First-principles data

compound, symmetry, theory, enthalpy of formation [eV per atom]
monoclinic La2CuTe4, #4, r2SCAN+rVV10, -1.37